First-principles data

| Crystal | Symmetry | System | Functional | Remark | Result |
|---|---|---|---|---|---|
| cubic ZnTa₂N₄ | #227 | p-type transport | HSE06 with spin–orbit coupling | - | Seebeck coefficient S at room temperature and doping concentration 1e+18 cm⁻³ 470 uV/K; Seebeck coefficient S at room temperature and doping concentration 1e+19 cm⁻³ 277 uV/K; Seebeck coefficient S at room temperature and doping concentration 1e+20 cm⁻³ 123 uV/K; Seebeck coefficient S at room temperature and doping concentration 1e+21 cm⁻³ 70 uV/K |
| monoclinic Sb₄O₅Br₂ | #14 | conduction electrons | r2SCAN with spin–orbit coupling | - | Seebeck coefficient S at room temperature and doping concentration 1e+18 cm⁻³ -475 uV/K; Seebeck coefficient S at room temperature and doping concentration 1e+19 cm⁻³ -282 uV/K; Seebeck coefficient S at room temperature and doping concentration 1e+20 cm⁻³ -126 uV/K; Seebeck coefficient S at room temperature and doping concentration 1e+21 cm⁻³ -49 uV/K |
| orthorhombic Ba₂ZnZrS₅ | #36 | conduction electrons | r2SCAN with spin–orbit coupling | - | Seebeck coefficient S at room temperature and doping concentration 1e+18 cm⁻³ -502 uV/K; Seebeck coefficient S at room temperature and doping concentration 1e+19 cm⁻³ -307 uV/K; Seebeck coefficient S at room temperature and doping concentration 1e+20 cm⁻³ -129 uV/K; Seebeck coefficient S at room temperature and doping concentration 1e+21 cm⁻³ -20 uV/K |
| orthorhombic SrAu₂GeSe₄ | #23 | p-type transport | r2SCAN with spin–orbit coupling | The undoped crystal's own electrons and holes change the coefficient by 10 μV/K or more up to 10¹⁸ per cm³ at 900 K, and the second set's often at heavier doping and lower temperature too. Those values hang on the gap, and on giving electrons and holes the same relaxation time. r2SCAN usually makes a gap too narrow. HSE06 gives these bands a gap of 1.11 eV | Seebeck coefficient S at room temperature and doping concentration 1e+18 cm⁻³ 439 uV/K; Seebeck coefficient S at room temperature and doping concentration 1e+19 cm⁻³ 244 uV/K; Seebeck coefficient S at room temperature and doping concentration 1e+20 cm⁻³ 83 uV/K; Seebeck coefficient S at room temperature and doping concentration 1e+21 cm⁻³ 15 uV/K |
| orthorhombic SrCaZnAsP | #36 | conduction electrons | HSE06 with spin–orbit coupling | - | Seebeck coefficient S at room temperature and doping concentration 1e+18 cm⁻³ -393 uV/K; Seebeck coefficient S at room temperature and doping concentration 1e+19 cm⁻³ -204 uV/K; Seebeck coefficient S at room temperature and doping concentration 1e+20 cm⁻³ -66 uV/K |
| monoclinic MgSeO₃·2H₂O | #14 | conduction electrons | r2SCAN with spin–orbit coupling | - | Seebeck coefficient S at room temperature and doping concentration 1e+18 cm⁻³ -602 uV/K; Seebeck coefficient S at room temperature and doping concentration 1e+19 cm⁻³ -405 uV/K; Seebeck coefficient S at room temperature and doping concentration 1e+20 cm⁻³ -216 uV/K; Seebeck coefficient S at room temperature and doping concentration 1e+21 cm⁻³ -75 uV/K |
| monoclinic Ba₂GeTe₂S₂ | #11 | conduction electrons | r2SCAN with spin–orbit coupling | The undoped crystal's own electrons and holes change the coefficient by 10 μV/K or more up to 10¹⁸ per cm³ at 900 K, and the second set's often at heavier doping and lower temperature too. Those values hang on the gap, and on giving electrons and holes the same relaxation time. r2SCAN usually makes a gap too narrow. HSE06 gives these bands a gap of 1.49 eV | Seebeck coefficient S at room temperature and doping concentration 1e+18 cm⁻³ -461 uV/K; Seebeck coefficient S at room temperature and doping concentration 1e+19 cm⁻³ -268 uV/K; Seebeck coefficient S at room temperature and doping concentration 1e+20 cm⁻³ -112 uV/K; Seebeck coefficient S at room temperature and doping concentration 1e+21 cm⁻³ -27 uV/K |
| Na3As-type Li₃P | - | p-type transport | r2SCAN with spin–orbit coupling | The undoped crystal's own electrons and holes change the coefficient by 10 μV/K or more up to 10¹⁸ per cm³ at 900 K, and the second set's often at heavier doping and lower temperature too. Those values hang on the gap, and on giving electrons and holes the same relaxation time. r2SCAN usually makes a gap too narrow. HSE06 gives these bands a gap of 1.28 eV | Seebeck coefficient S at room temperature and doping concentration 1e+18 cm⁻³ 576 uV/K; Seebeck coefficient S at room temperature and doping concentration 1e+19 cm⁻³ 379 uV/K; Seebeck coefficient S at room temperature and doping concentration 1e+20 cm⁻³ 194 uV/K; Seebeck coefficient S at room temperature and doping concentration 1e+21 cm⁻³ 52 uV/K |